Computed values

We ran r²SCAN+rVV10 on the (11-20) AlCrTaC surface (space group No. 187) (film thickness 7.4 Å) and found that its magnetization M is 0.6 Bohr magnetons per atom. When a sheet of monoclinic VTe2 (space group C2/m) (1 layer) is calculated with HSE06+D3(BJ), the magnetization M is 0.5 Bohr magnetons per atom. We ran HISS on the (110) FeTa surface (space group No. 221) (film thickness 8.6 Å) and found that its magnetization M is 0.4 Bohr magnetons per atom. We ran AM05 on neptunium phosphide (space group No. 221) and found that its magnetization M is 1.9 Bohr magnetons per atom.